First-principles data

## 3R-AlAgO₂, under uniaxial strain of -1.5% in the [11̄00] direction
r2SCAN results
energy difference ΔE with respect to the unstrained lattice: 2.441 meV per atom
σ_uniaxial (tensile > 0): -4.544 GPa

## Cu₂MgS₂ (space group No. 164)
HSE06 results
calculated band gap Eg: 2.06 eV

## CuGeBiTe (space group R3m)
r2SCAN results
remark: without LO-TO splitting
maximum zone-center phonon frequency (no LO-TO splitting): 224 cm⁻¹

## MgSiO₃ (space group No. 12), (001)-plane biaxial strain: +2.4%
PBEsol results
lowest zone-center optical phonon frequency (negative if imaginary): 143.5 cm⁻¹
lattice thermal conductivity (κxx + κyy + κzz)/3 at room temperature: 17.59 W m-1 K-1
isotopically pure lattice thermal conductivity κ_pure at room temperature, averaged over x, y and z: 17.83 W m-1 K-1
measured: unstrained MgSiO3 (enstatite, Pbca): thermal conductivity = 4.34 W/(m K) (293 K)

## Sr2LaBiO6 (space group R-3)
PBEsol results
ε(0): 21.1

## PtSn2Se6 (space group R-3)
HSE06+D3(BJ) results
remark: without LO-TO splitting
maximum zone-center phonon frequency (no LO-TO splitting): 249 cm⁻¹

## Mg3PtSi3Ge2 (space group P-62m)
PET-OMAD-S (machine-learned potential) results
B0: 81 GPa

## HfTe₂ (space group No. 186)
optB88-vdW results
remark: without LO-TO splitting
maximum zone-center phonon frequency (no LO-TO splitting): 176 cm⁻¹

## Sr3CdIn6O12Te (space group R3m)
HSE06 results
calculated band gap Eg: 2.04 eV

## dehydroxylated pyrophyllite (Al2Si4O11) (space group P-1), +1.5% uniaxial strain along [010]
r²SCAN+D3(BJ) results
remark: without LO-TO splitting
maximum zone-center phonon frequency (no LO-TO splitting): 1131 cm⁻¹

## InLaO₃ (space group No. 167)
PBEsol results
mean high-frequency relative permittivity: 4.969
n_avg (long-wavelength limit, mean over directions): 2.229
Δn (ne − no): -0.127

## fluorite-type SrCl₂
LDA results
mean high-frequency relative permittivity: 3.064
n_avg (long-wavelength limit, mean over directions): 1.750
Δn (ne − no): 0.000
measured: electronic permittivity = 2.7 (fluorite, 80 K), refractive index = 1.65 (at 589 nm)

## GaIn₃NAs₃ (space group No. 8)
r2SCAN results
near-Fermi-level density of states (DOS, window half-width ≈ 0.4 eV): 0.110 states/eV per atom
maximum zone-centre phonon frequency ω_max of the modelled cell: 497.8 cm⁻¹

## ScHg₂AgSe₃S (space group No. 8), keeping the AgHg₂GaSe₃S lattice
r2SCAN results
remark: without LO-TO splitting
maximum zone-center phonon frequency (no LO-TO splitting): 355 cm⁻¹

## Ni₂TiSi₂ (space group No. 139)
HSEsol results
calculated band gap Eg: 0.00 eV

## Hg4Mg3Se2Te5 (space group R3m)
PBEsol results
volume per atom: 32.1 A^3/atom

## Mg4ZnS2TeSe2 (space group Cm)
BEEF-vdW results
volume per atom: 26.1 A^3/atom

## Ru₂YLaGe₂Si₄ (space group No. 38)
r²SCAN+SOC results
ΔHf: -0.69 eV per atom

## SiN (space group No. 58)
PBEsol results
calculated minimum vertical band gap: 2.198 eV

## Ti2TaAl3 (space group Cmmm)
LDA results
near-Fermi-level density of states (DOS, window half-width ≈ 0.2 eV): 0.665 states/eV per atom

## Ga₂AsSb (space group No. 115), (001)-plane biaxial strain: +2.25%
r2SCAN results
energy difference ΔE with respect to the unstrained lattice: 8.012 meV per atom
half-trace of the in-plane stress tensor (compression negative): 2.197 GPa

## RuTaSi (space group No. 63)
PBEsol+DMFT results
largest persistent d-electron local moment in the paramagnet: 0.075 μ_B
largest instantaneous d-shell magnetic moment: 1.463 μ_B
quasi-particle mass in units of the bare band mass: 1.075

## AlLaTe₂ (space group No. 6), under uniaxial strain of -3.6% in the [001] direction
LDA results
energy difference ΔE with respect to the unstrained lattice: 12.56 meV per atom
σ_uniaxial (tensile > 0): -4.118 GPa

## ZnRbAs (space group No. 187)
PET-OMat-S (machine-learned potential) results
remark: without LO-TO splitting
maximum zone-center phonon frequency (no LO-TO splitting): 219 cm⁻¹